First-principles data

an O vacancy decorated with 2 F atoms in the interfacial region of orthorhombic HfO2(100) on amorphous SiO2 (0.3 Å deep in the o-phase HfO2, relative to interface 1) was studied in TASK (remark: one site in one model; involves a charge at which the stack's own anions bond to each other; the same calculation in HSE06 missed its lab check), where its transition level above valence band of orthorhombic HfO2 (+2/0) equals 0.52 eV.